Formula & Case & Functional & Remark & Adsorption free energy in the harmonic approximation at 200 °C and 10 Pa [eV] & Adsorption free energy in the harmonic approximation at 300 °C and 10 Pa [eV] & Adsorption free energy in the harmonic approximation at 400 °C and 10 Pa [eV] \\
\hline
cyclo[CH(SiH3)CHCHCHCH] adsorbed on Si-terminated C49-TiSi2(021) (axes a < c < b) & - & rev-vdW-DF2 & this method missed its lab check on binding energies & -0.17 & 0.17 & 0.50 \\
WOI2* on W(110) & - & RPBE//rev-vdW-DF2 & the same calculation in rev-vdW-DF2 missed its lab check on binding energies; some starts fell apart, so it may be short-lived & -2.81 & -2.51 & -2.20 \\
SiH3N(CH3)2* on mixed Ru/Si-terminated RuSi(110) (CsCl structure) & - & optB88-vdW//rev-vdW-DF2 & the same calculation in rev-vdW-DF2 missed its lab check on binding energies & -0.49 & -0.20 & 0.10 \\
RuCp2 adsorbed on Al-terminated RuAl(100) & - & optB88-vdW//rev-vdW-DF2 & the same calculation in rev-vdW-DF2 missed its lab check on binding energies & 0.56 & 0.80 & 1.03 \\
NO adsorbed on Al-terminated θ-CuAl2(001) & - & RPBE//rev-vdW-DF2 & the same calculation in rev-vdW-DF2 missed its lab check on binding energies; some starts fell apart, so it may be short-lived & -1.42 & -1.16 & -0.90 \\
Sc(Me-amd)Cp2 adsorbed on Al/Sc-terminated Al3Sc(111) & Me-amd: N,N'-dimethylacetamidinate & r²SCAN+rVV10//rev-vdW-DF2 & the same calculation in rev-vdW-DF2 missed its lab check on binding energies & 0.24 & 0.55 & 0.86 \\
Ta(N(CH3)2)5 adsorbed on the Si-terminated TaSi2(10-12) surface & - & optB88-vdW//rev-vdW-DF2 & the same calculation in rev-vdW-DF2 missed its lab check on binding energies & 0.26 & 0.55 & 0.84 \\
I2 adsorption on Si-terminated MnP-type RhSi(011), axes ordered b < a < c & - & r²SCAN+rVV10//rev-vdW-DF2 & the same calculation in rev-vdW-DF2 missed its lab check on binding energies; some starts fell apart, so it may be short-lived & -0.09 & 0.15 & 0.37 \\
SiI4 on the Si-terminated PtSi(011) surface (axes b < a < c) & - & rev-vdW-DF2 & this method missed its lab check on binding energies; a pose with a barely broken bond is lower; some starts fell apart, so it may be short-lived & 0.61 & 0.87 & 1.13 \\
CH3OH adsorbed on Co/Si-terminated CoSi2(110) & - & optB88-vdW//rev-vdW-DF2 & the same calculation in rev-vdW-DF2 missed its lab check on binding energies & 0.48 & 0.72 & 0.95 \\
HCOOH* on Rh(111) & - & optB88-vdW//rev-vdW-DF2 & the same calculation in rev-vdW-DF2 missed its lab check on binding energies; some starts fell apart, so it may be short-lived & 0.42 & 0.67 & 0.91 \\
BH2OCH(CH2N(CH3)2)(CH3)/Cu(111) & - & rev-vdW-DF2 & this method missed its lab check on binding energies & 0.67 & 0.94 & 1.21 \\
MoOBr* on Mo(111) & - & RPBE//rev-vdW-DF2 & the same calculation in rev-vdW-DF2 missed its lab check on binding energies & -4.10 & -3.81 & -3.51 \\
SiH3Br on Si-terminated NbSi2(10-12) & - & rev-vdW-DF2 & this method missed its lab check on binding energies & 0.22 & 0.47 & 0.72 \\
SiBr3N(CH3)2 adsorbed on the Si-terminated (112) surface of tetragonal MoSi2 & - & rev-vdW-DF2 & this method missed its lab check on binding energies & 0.48 & 0.78 & 1.08 \\
Co/Si-terminated CoSi(100) with adsorbed CH3CH(CH3)NHCCH & - & rev-vdW-DF2 & this method missed its lab check on binding energies & -1.38 & -1.08 & -0.78 \\
SiF2 on Si-terminated Mo3Si(110) & - & RPBE//rev-vdW-DF2 & the same calculation in rev-vdW-DF2 missed its lab check on binding energies & -0.27 & -0.02 & 0.22 \\
Al(CH3CH(CH2)CH3)2(Me-amd) adsorbed on Al/Rh-terminated RhAl(110) & Me-amd: N,N'-dimethylacetamidinate & r²SCAN+rVV10//rev-vdW-DF2 & the same calculation in rev-vdW-DF2 missed its lab check on binding energies & -0.62 & -0.26 & 0.10 \\
CH4* on Ni(111) & - & rev-vdW-DF2 & this method missed its lab check on binding energies & 0.67 & 0.82 & 0.97 \\
Si(CH3)3(N(C(CH3)(NCH3))(CH3)) adsorbate on a Co(0001) slab & - & rev-vdW-DF2 & this method missed its lab check on binding energies & 0.27 & 0.62 & 0.96 \\
CH3NCH2 adsorbed on Al-terminated γ-TiAl(110) & - & rev-vdW-DF2 & this method missed its lab check on binding energies & -0.18 & 0.10 & 0.38 \\
SiO adsorbed on Si-terminated tetragonal WSi2(112) & - & RPBE//rev-vdW-DF2 & the same calculation in rev-vdW-DF2 missed its lab check on binding energies & -0.75 & -0.51 & -0.26 \\
HCHO adsorbed on Ni-terminated δ-Ni2Si(100) (axes b < a < c) & - & RPBE//rev-vdW-DF2 & the same calculation in rev-vdW-DF2 missed its lab check on binding energies & 0.82 & 1.07 & 1.32 \\
Al(CH3CH(CH2)CH3)2(CH2CHCH2) adsorbed on Al/Ir-terminated IrAl(110) & - & optB88-vdW//rev-vdW-DF2 & the same calculation in rev-vdW-DF2 missed its lab check on binding energies; a pose with a barely broken bond is lower; some starts fell apart, so it may be short-lived & -1.26 & -0.92 & -0.58 \\
Si/Ti-terminated Ti5Si3(0001) with adsorbed SiH4 & - & rev-vdW-DF2 & this method missed its lab check on binding energies; the program warned about an electronic state & -1.22 & -0.98 & -0.73 \\
PF3* on Ru(0001) & - & r²SCAN+rVV10//rev-vdW-DF2 & the same calculation in rev-vdW-DF2 missed its lab check on binding energies & -0.97 & -0.72 & -0.48 \\
Ni(CO)4 adsorbed on Ni/Si-terminated NiSi(111) & - & rev-vdW-DF2 & this method missed its lab check on binding energies; some starts fell apart, so it may be short-lived & 0.27 & 0.56 & 0.85 \\
SiI2 on Si-terminated Mo5Si3(110) & - & RPBE//rev-vdW-DF2 & the same calculation in rev-vdW-DF2 missed its lab check on binding energies & -0.46 & -0.19 & 0.08 \\
CH3NCH2 adsorbed on the (010) surface of ScSi with mixed Sc/Si termination (lattice parameters c < a < b) & - & r²SCAN+rVV10//rev-vdW-DF2 & the same calculation in rev-vdW-DF2 missed its lab check on binding energies; the program warned about an electronic state & -0.64 & -0.38 & -0.13 \\
Al(N(CH3)2)2Br* on Al-terminated Al3Ta(110) & - & r²SCAN+rVV10//rev-vdW-DF2 & the same calculation in rev-vdW-DF2 missed its lab check on binding energies & -1.75 & -1.43 & -1.11 \\
Al(CH3)2Br on Al-terminated Al3Ti(110) & - & rev-vdW-DF2 & this method missed its lab check on binding energies; an adsorbate has partly split; some starts fell apart, so it may be short-lived & 0.16 & 0.43 & 0.69 \\
CO2* on Ir(111) & - & r²SCAN+rVV10//rev-vdW-DF2 & the same calculation in rev-vdW-DF2 missed its lab check on binding energies & 0.68 & 0.87 & 1.05 \\